formula  symmetry  system  method  calculated band gap [eV]
MgPd2Ga (110) surface  Fm-3m  8.7 Å thick film  HSE06  0.00